DFT results

Compound & Space group & Theory & Result \\
\hline
Mg₂SrP₂ & P-3m1, no. 164 & Boltzmann equation in r2SCAN & ratio of coherence conductivity κ_c to total lattice thermal conductivity κ_L at 300 K (BTE with the r2SCAN functional) 1.05 %; κ_ph anisotropy ratio (max/min, 300 K, r2SCAN-BTE) 1.26; worst-direction phonon thermal conductivity k_ph at 300 K (Boltzmann transport, r2SCAN) 6.35 W/mK; mean fractional phonon linewidth at T = 300 K from r²SCAN Boltzmann transport calculations 1.10 %; κ_l,avg (300 K, phonon BTE, r2SCAN) 7.45 W/mK; mean phonon thermal conductivity κ_ph at 300 K and 20 nm grain size calculated with the r2SCAN functional 2.75 W/mK \\
BaB2S4 & Cc & Boltzmann equation in r2SCAN & ratio of coherence conductivity κ_c to total lattice thermal conductivity κ_L at 300 K (BTE with the r2SCAN functional) 8.59 %; κ_ph anisotropy ratio (max/min, 300 K, r2SCAN-BTE) 3.20; worst-direction phonon thermal conductivity k_ph at 300 K (Boltzmann transport, r2SCAN) 0.83 W/mK; mean fractional phonon linewidth at T = 300 K from r²SCAN Boltzmann transport calculations 2.53 %; directionally averaged lattice contribution to the thermal conductivity at 300 K (DFT, r2SCAN) 1.5 W/mK \\
Bi₂OS₂ & P4/nmm, no. 129 & Boltzmann equation in r2SCAN+rVV10 & ratio of coherence conductivity κ_c to total lattice thermal conductivity κ_L at 300 K (BTE with the r2SCAN functional) 8.86 %; κ_ph anisotropy ratio (max/min, 300 K, r2SCAN-BTE) 4.13; worst-direction phonon thermal conductivity k_ph at 300 K (Boltzmann transport, r2SCAN) 0.95 W/mK; mean fractional phonon linewidth at T = 300 K from r²SCAN Boltzmann transport calculations 4.97 %; κ_l,avg (300 K, phonon BTE, r2SCAN) 2.92 W/mK \\
n = 2 Ruddlesden–Popper Ti₂Sr₃O₇ & - & Boltzmann equation in r2SCAN & ratio of coherence conductivity κ_c to total lattice thermal conductivity κ_L at 300 K (BTE with the r2SCAN functional) 17.42 %; κ_ph anisotropy ratio (max/min, 300 K, r2SCAN-BTE) 1.95; smallest principal value of the lattice thermal conductivity tensor at 300 K calculated with the r²SCAN functional 2.91 W/mK; mean fractional phonon linewidth at T = 300 K from r²SCAN Boltzmann transport calculations 4.16 %; κ_l,avg (300 K, phonon BTE, r2SCAN) 4.76 W/mK \\